DFT results

Crystal  Case  Theory  Highest occupied molecular orbital energy at a separation of 0.8 Å [eV]  Highest occupied molecular orbital energy at a separation of 0.9 Å [eV]  Highest occupied molecular orbital energy at a separation of 1 Å [eV]  Highest occupied molecular orbital energy at a separation of 1.1 Å [eV]  Highest occupied molecular orbital energy at a separation of 1.2 Å [eV]  Highest occupied molecular orbital energy at a separation of 1.3 Å [eV]
isolated neutral Ge–Re diatomic system  lowest electronic state found  scalar-relativistic r2SCAN  -4.61  -4.64  -4.68  -4.72  -4.30  -4.25